Computed values

Task: estimate the HSE06 result for dicalcium stannate (Ca2SnO4) (Pbam) ((100) biaxial strain, ε∥ = +3%, ε⊥ = 0).
Answer: average nearest-neighbor distance 2.179 Å, d_min(Sn–first shell) 2.043 Å and first-shell Sn bond distance (max.) 2.175 Å

Task: estimate the PBEsol result for a two-dimensional structure of ordered SnS0.5Se0.5 (under an in-plane biaxial strain of +2.25%).
Answer: average nearest-neighbor distance 2.620 Å, vertical height h between the lowest and highest atoms 2.720 Å, d_min(S–first shell) 2.555 Å and first-shell S bond distance (max.) 2.761 Å

Task: estimate the r2SCAN result for YbPd2Pt (P4/mmm) ((001) biaxial strain, ε∥ = +1.6%, ε⊥ = 0) (remark: doubtful).
Answer: average nearest-neighbor distance 2.894 Å and d_min(Yb–first shell) 2.894 Å

Task: estimate the HSE06 result for magnesium dicarbide (MgC2) (P42/mnm) ((110) biaxial strain, ε∥ = +1.5%, ε⊥ = 0).
Answer: average nearest-neighbor distance 1.555 Å, d_min(C–first shell) 1.245 Å and first-shell C bond distance (max.) 1.248 Å

Task: estimate the PBEsol result for Mo3NP (Cmcm) (in the Cr3NP lattice).
Answer: average nearest-neighbor distance 2.019 Å and mean distance between the molybdenum site and the 2 closest atoms 1.974 Å

Task: estimate the PBEsol result for TlAsP2Se6 (P21) (in the TlAsP2S6 lattice).
Answer: average nearest-neighbor distance 2.318 Å and first-shell ⟨d⟩ at the Se site 2.245 Å

Task: estimate the r2SCAN result for Mn4TaNbO9 (P3c1) (in the Mg4TaNbO9 lattice).
Answer: average nearest-neighbor distance 1.955 Å and mean distance between the manganese site and the 6 closest atoms 2.117 Å

Q: What does PBEsol give for Ba3Y4O9 (R3) ((0001) biaxial strain, ε∥ = +2.4%, ε⊥ = 0)?
A: The average nearest-neighbor distance is 2.330 Å, the d_min(Y–first shell) is 2.221 Å and the first-shell Y bond distance (max.) is 2.473 Å.

Q: What does HSE06 give for gamma-CsPbI3 (Pnma) (+1.5% biaxial strain in the (001) plane, other dimensions held)?
A: The average nearest-neighbor distance is 3.357 Å, the d_min(Cs–first shell) is 4.012 Å and the first-shell Cs bond distance (max.) is 4.657 Å.

Task: estimate the r2SCAN result for Zr3Co2Ga3 (P-62m) (shear strain of +6.75% between the [1-100] and [0001] directions).
Answer: average nearest-neighbor distance 2.600 Å, d_min(Co–first shell) 2.545 Å and first-shell Co bond distance (max.) 2.713 Å

Task: estimate the PBEsol result for SrEu4Ag5 (P4/mmm) (in the SrCa4Ag5 lattice).
Answer: average nearest-neighbor distance 3.172 Å and mean distance between the europium site and the 14 closest atoms 3.385 Å

Task: estimate the PBEsol result for dicobalt trisulfide (Co2S3) (R-3c) (in the Mn2S3 lattice).
Answer: average nearest-neighbor distance 2.250 Å and mean distance between the cobalt site and the 6 closest atoms 2.278 Å

Q: What does r2SCAN give for Mo2Ni3Au3 (Pmmn) (in the Mo2Pd3Au3 lattice)?
A: The average nearest-neighbor distance is 2.640 Å and the mean distance between the nickel site and the 12 closest atoms is 2.724 Å.

Q: What does r2SCAN give for YIn2Ga2N5 (Immm) (in the ScIn2Ga2N5 lattice)?
A: The average nearest-neighbor distance is 2.165 Å and the mean distance between the yttrium site and the 6 closest atoms is 2.326 Å.

Task: estimate the PBEsol result for ZrCd2Sb (I-4m2) (in the ZrZn2Sb lattice).
Answer: average nearest-neighbor distance 2.811 Å and mean distance between the cadmium site and the 12 closest atoms 2.960 Å

Q: What does r2SCAN give for Sn6In6P2N (C2/m) (in the Ti6In6P2N lattice)?
A: The average nearest-neighbor distance is 2.589 Å and the first-shell ⟨d⟩ at the Sn site is 2.349 Å.

Q: What does r2SCAN give for YTaGe (I4/mmm) (in the YZrGe lattice)?
A: The average nearest-neighbor distance is 2.909 Å and the mean distance between the tantalum site and the 8 closest atoms is 2.891 Å.

Task: estimate the PBEsol result for KSbTe2 (R3m) (in the RbSbTe2 lattice).
Answer: average nearest-neighbor distance 3.217 Å and mean distance between the potassium site and the 6 closest atoms 3.608 Å

Task: estimate the PBEsol result for TaW2Al (Fm-3m) (in the TaW2Cu lattice).
Answer: average nearest-neighbor distance 2.706 Å and mean distance between the aluminum site and the 8 closest atoms 2.706 Å

Task: estimate the HSE06 result for CaAg2GeS4 (I-42m) (uniaxial ε_[001] = -1.5%, ε⊥ = 0).
Answer: average nearest-neighbor distance 2.393 Å, d_min(S–first shell) 2.208 Å and first-shell S bond distance (max.) 2.208 Å

Task: estimate the r2SCAN result for CsCl-type RhIn (Pm-3m) ((001) biaxial strain, ε∥ = +3%, ε⊥ = 0).
Answer: average nearest-neighbor distance 2.835 Å, d_min(Rh–first shell) 2.835 Å and first-shell Rh bond distance (max.) 2.835 Å

Q: What does r2SCAN give for ZrGa (Cmcm) (in the ZrSi lattice)?
A: The average nearest-neighbor distance is 2.597 Å and the mean distance between the gallium site and the 9 closest atoms is 2.718 Å.

Task: estimate the r2SCAN result for CuTl5 (P4/mmm) (in the CuIn5 lattice).
Answer: average nearest-neighbor distance 3.018 Å and first-shell ⟨d⟩ at the Tl site 3.246 Å

Q: What does r2SCAN give for Au2CdGeS4 (Pmn21) ((100) biaxial strain, ε∥ = +1.6%, ε⊥ = 0)?
A: The average nearest-neighbor distance is 2.299 Å, the d_min(Cd–first shell) is 2.545 Å and the first-shell Cd bond distance (max.) is 3.010 Å.